DFT results

## MgCo6AsP3 (space group P-6m2), Ir substituting for Co (4-fold site), 1 in 18
GGA-PBEsol results
density of states within about 0.4 eV of the Fermi energy: 0.606 states/eV per atom

## tetragonal CrMoFe8Rh2 (space group P-4m2)
GAM results
remark: doubtful
density of states within about 0.4 eV of the Fermi energy: 1.006 states/eV per atom
spin polarization near the Fermi level: -17.62 %
maximum spin magnetic moment on a single atom: 3.028 μ_B

## trigonal SrCaCu2P2 (space group P-3m1), neutral Ca vacancy, 24-atom cell
HSE results
density of states within about 0.4 eV of the Fermi energy: 0.172 states/eV per atom

## rhombohedral Ge6SiC (space group R3m), neutral Si vacancy, 32-atom cell
LAK results
density of states within about 0.4 eV of the Fermi energy: 0.111 states/eV per atom